DFT results

formula, symmetry, case, functional, remark, result
monoclinic HfSn2S2Se4, No. 8, +1.6% uniaxial strain along [010], r²SCAN+D3(BJ), -, volume 25.3 Å³ per atom
cubic beryllium cadmium mercury selenide (Be6CdHgSe8), No. 216, -, MACE-MPA-0 (machine-learned potential), -, ΔH_f -0.61 eV/atom
hexagonal Y3Ni2MnAl3 intermetallic, No. 189, -2.25% biaxial strain in the (0001) plane, PBEsol, -, volume 17.8 Å³ per atom
cubic tungsten thallium chloride (WTlCl6), No. 216, -, PET-MAD-S 1.6 (machine-learned potential), without LO-TO splitting, highest phonon wavenumber at q = 0 (without LO–TO splitting) 377 cm-1